[r2SCAN] In2O3 (Ia-3) doped with molybdenum to 4.8×10²⁰ cm⁻³ (1.56% of the indium sites), neutral periodic dopants (6 O neighbours), undoped r2SCAN lattice, -3 site symmetry (remark: not checked against measurements; another form is close in energy, and other methods may prefer it): mean nearest-neighbor distance of Mo = 2.105 Å, displacement of Mo from the lattice site = 0.00 Å, magnetic moment per dopant = 2.59 μB, mean nearest-neighbor distance of the replaced atom in the undoped host = 2.183 Å, mean linear lattice strain if the cell were freed = -0.010 %, linear lattice strain per dopant density = -0.21 Å³